First-principles data

[HSE06 + SOC] junction between In0.8125Ga0.1875As0.8125P0.1875 and InP, pseudomorphic on InP(001): CBM of InP relative to In0.8125Ga0.1875As0.8125P0.1875 = 0.342 eV, VBM of In0.8125Ga0.1875As0.8125P0.1875 relative to InP = 0.431 eV, computed bandgap of In0.8125Ga0.1875As0.8125P0.1875 = 0.612 eV, computed bandgap of InP = 1.384 eV
[r²SCAN] a-Pr0.6La0.4O1.09N0.27 in contact with 4H-SiC (remark: a learned potential made the glass): density of the insulating layer = 6.078 g/cc, insulator ε∞ = 4.829
[r²SCAN] W2B/ZnO(10-10) Schottky contact: areal energy density of the interface = 1.98 J m⁻²
[r²SCAN] WIr3 on Ge(001): areal energy density of the interface = 1.13 J m⁻²